Computed values

Calculations on cubic AlAu4 (space group P213) with r2SCAN yield a 400–700 nm absorption cross section per volume of a sphere in water in the small-particle limit of 16 μm²/μm³ and a 700–1350 nm absorption cross section per volume of a sphere in water in the small-particle limit of 3.1 μm²/μm³. With r2SCAN, we obtain for Pt2AuZn7 (space group P3m1) a 400–700 nm absorption cross section per volume of a sphere in water in the small-particle limit of 21 μm²/μm³ and a 700–1350 nm absorption cross section per volume of a sphere in water in the small-particle limit of 1.8 μm²/μm³. With r2SCAN, we obtain for tetragonal AgGa5Y (space group P4/mmm) a 400–700 nm absorption cross section per volume of a sphere in water in the small-particle limit of 12 μm²/μm³ and a 700–1350 nm absorption cross section per volume of a sphere in water in the small-particle limit of 3.2 μm²/μm³. Calculations on tetragonal Al3Au4Ba2In (space group P-4m2) with r2SCAN yield a 400–700 nm absorption cross section per volume of a sphere in water in the small-particle limit of 26 μm²/μm³ and a 700–1350 nm absorption cross section per volume of a sphere in water in the small-particle limit of 4.4 μm²/μm³. With r2SCAN, we obtain for tetragonal Mg3Sc4Zr (space group P4/mmm) a 400–700 nm absorption cross section per volume of a sphere in water in the small-particle limit of 21 μm²/μm³ and a 700–1350 nm absorption cross section per volume of a sphere in water in the small-particle limit of 6.0 μm²/μm³. With r2SCAN, we obtain for tetragonal Co2TiZn (space group P4/mmm) a 400–700 nm absorption cross section per volume of a sphere in water in the small-particle limit of 9.7 μm²/μm³ and a 700–1350 nm absorption cross section per volume of a sphere in water in the small-particle limit of 2.9 μm²/μm³. Calculations on CaAlGe (space group P63/mmc) with r2SCAN yield a 400–700 nm absorption cross section per volume of a sphere in water in the small-particle limit of 12 μm²/μm³ and a 700–1350 nm absorption cross section per volume of a sphere in water in the small-particle limit of 2.1 μm²/μm³. With r2SCAN, we obtain for tetragonal Ag2SrZn2 (space group P4/nmm) a 400–700 nm absorption cross section per volume of a sphere in water in the small-particle limit of 20 μm²/μm³ and a 700–1350 nm absorption cross section per volume of a sphere in water in the small-particle limit of 3.2 μm²/μm³. Calculations on hexagonal La5Pb3Sb (space group P63/mcm) with r2SCAN yield a 400–700 nm absorption cross section per volume of a sphere in water in the small-particle limit of 15 μm²/μm³ and a 700–1350 nm absorption cross section per volume of a sphere in water in the small-particle limit of 5.7 μm²/μm³. With r2SCAN+rVV10, we obtain for BaSrAs2 (space group Cm) a 400–700 nm absorption cross section per volume of a sphere in water in the small-particle limit of 8.2 μm²/μm³ and a 700–1350 nm absorption cross section per volume of a sphere in water in the small-particle limit of 2.7 μm²/μm³. Calculations on BaY2Se3 (space group P-3m1) with r2SCAN+rVV10 yield a 400–700 nm absorption cross section per volume of a sphere in water in the small-particle limit of 24 μm²/μm³ and a 700–1350 nm absorption cross section per volume of a sphere in water in the small-particle limit of 25 μm²/μm³. Calculations on La3MgPd8 (space group R3m) with r2SCAN yield a 400–700 nm absorption cross section per volume of a sphere in water in the small-particle limit of 15 μm²/μm³ and a 700–1350 nm absorption cross section per volume of a sphere in water in the small-particle limit of 4.9 μm²/μm³. Calculations on tetragonal Al8Cu4Er (space group I4/mmm) with r2SCAN yield a 400–700 nm absorption cross section per volume of a sphere in water in the small-particle limit of 8.9 μm²/μm³ and a 700–1350 nm absorption cross section per volume of a sphere in water in the small-particle limit of 3.3 μm²/μm³. With r2SCAN, we obtain for orthorhombic Ag2Ba3Ga9 (space group Immm) a 400–700 nm absorption cross section per volume of a sphere in water in the small-particle limit of 13 μm²/μm³ and a 700–1350 nm absorption cross section per volume of a sphere in water in the small-particle limit of 4.6 μm²/μm³. Calculations on rhombohedral Ir2NiPd (space group R-3m) with r2SCAN yield a 400–700 nm absorption cross section per volume of a sphere in water in the small-particle limit of 10 μm²/μm³ and a 700–1350 nm absorption cross section per volume of a sphere in water in the small-particle limit of 1.7 μm²/μm³. Calculations on tetragonal AgCa5Cu2 (space group I4/mcm) with r2SCAN yield a 400–700 nm absorption cross section per volume of a sphere in water in the small-particle limit of 50 μm²/μm³ and a 700–1350 nm absorption cross section per volume of a sphere in water in the small-particle limit of 4.5 μm²/μm³. With r2SCAN, we obtain for tetragonal AlNScZr2 (space group P4/mmm) a 400–700 nm absorption cross section per volume of a sphere in water in the small-particle limit of 11 μm²/μm³ and a 700–1350 nm absorption cross section per volume of a sphere in water in the small-particle limit of 6.2 μm²/μm³. With r2SCAN, we obtain for tetragonal Ca2IrRuSi2 (space group P-4m2) a 400–700 nm absorption cross section per volume of a sphere in water in the small-particle limit of 20 μm²/μm³ and a 700–1350 nm absorption cross section per volume of a sphere in water in the small-particle limit of 4.7 μm²/μm³. Calculations on hexagonal Rh3Zn2Zr3 (space group P63/mcm) with r2SCAN yield a 400–700 nm absorption cross section per volume of a sphere in water in the small-particle limit of 15 μm²/μm³ and a 700–1350 nm absorption cross section per volume of a sphere in water in the small-particle limit of 4.7 μm²/μm³. With r2SCAN, we obtain for tetragonal Al2NiRh (space group P4/mmm) a 400–700 nm absorption cross section per volume of a sphere in water in the small-particle limit of 24 μm²/μm³ and a 700–1350 nm absorption cross section per volume of a sphere in water in the small-particle limit of 7.2 μm²/μm³. With r2SCAN, we obtain for tetragonal AuNTiV2 (space group P4/mmm) a 400–700 nm absorption cross section per volume of a sphere in water in the small-particle limit of 13 μm²/μm³ and a 700–1350 nm absorption cross section per volume of a sphere in water in the small-particle limit of 3.8 μm²/μm³. Calculations on SrNi2Ga5 (space group Immm) with r2SCAN yield a 400–700 nm absorption cross section per volume of a sphere in water in the small-particle limit of 18 μm²/μm³ and a 700–1350 nm absorption cross section per volume of a sphere in water in the small-particle limit of 4.1 μm²/μm³. With r2SCAN, we obtain for FeNiAu (space group Imm2) a 400–700 nm absorption cross section per volume of a sphere in water in the small-particle limit of 16 μm²/μm³ and a 700–1350 nm absorption cross section per volume of a sphere in water in the small-particle limit of 4.8 μm²/μm³. Calculations on monoclinic Cu2InSn2 (space group C2/c) with r2SCAN yield a 400–700 nm absorption cross section per volume of a sphere in water in the small-particle limit of 7.7 μm²/μm³ and a 700–1350 nm absorption cross section per volume of a sphere in water in the small-particle limit of 2.0 μm²/μm³. Calculations on hexagonal Ga2HfNi4Sc (space group P-6m2) with r2SCAN yield a 400–700 nm absorption cross section per volume of a sphere in water in the small-particle limit of 18 μm²/μm³ and a 700–1350 nm absorption cross section per volume of a sphere in water in the small-particle limit of 5.9 μm²/μm³. With r2SCAN, we obtain for orthorhombic InSiY (space group Cmcm) a 400–700 nm absorption cross section per volume of a sphere in water in the small-particle limit of 17 μm²/μm³ and a 700–1350 nm absorption cross section per volume of a sphere in water in the small-particle limit of 5.2 μm²/μm³. Calculations on hexagonal Al3GeIrSnY3 (space group P-6) with r2SCAN yield a 400–700 nm absorption cross section per volume of a sphere in water in the small-particle limit of 9.8 μm²/μm³ and a 700–1350 nm absorption cross section per volume of a sphere in water in the small-particle limit of 3.1 μm²/μm³. With r2SCAN, we obtain for hexagonal PPt2Zr6 (space group P-62m) a 400–700 nm absorption cross section per volume of a sphere in water in the small-particle limit of 18 μm²/μm³ and a 700–1350 nm absorption cross section per volume of a sphere in water in the small-particle limit of 4.4 μm²/μm³. Calculations on CrIr (space group Cmmm) with r2SCAN yield a 400–700 nm absorption cross section per volume of a sphere in water in the small-particle limit of 6.4 μm²/μm³ and a 700–1350 nm absorption cross section per volume of a sphere in water in the small-particle limit of 3.0 μm²/μm³. Calculations on tetragonal Bi2GaIn9 (space group P4/mmm) with r2SCAN yield a 400–700 nm absorption cross section per volume of a sphere in water in the small-particle limit of 6.0 μm²/μm³ and a 700–1350 nm absorption cross section per volume of a sphere in water in the small-particle limit of 1.3 μm²/μm³. With r2SCAN, we obtain for orthorhombic LaNb2O7Rb2 (space group Cmcm) a 400–700 nm absorption cross section per volume of a sphere in water in the small-particle limit of 2.2 μm²/μm³ and a 700–1350 nm absorption cross section per volume of a sphere in water in the small-particle limit of 16 μm²/μm³. Calculations on Sr2PdGa10 (space group I4/mmm) with r2SCAN yield a 400–700 nm absorption cross section per volume of a sphere in water in the small-particle limit of 12 μm²/μm³ and a 700–1350 nm absorption cross section per volume of a sphere in water in the small-particle limit of 5.3 μm²/μm³.